First-principles data

crystal  symmetry  system  method  electron affinity [eV]
(010) Cs₂Cd₂OSe₂ surface  C2/m, no. 12  10.8 Å film  EV93  2.22
(11-20) CsBiSTe surface  R3m, no. 160  8.7 Å film  HLE17  2.92
Cs2PbF2Cl2  I4/mmm  (100) surface, 9.7 Å film  r2SCAN  1.20
(010) RuSbAs surface  P2₁/c, no. 14  12.8 Å film  LDA  4.94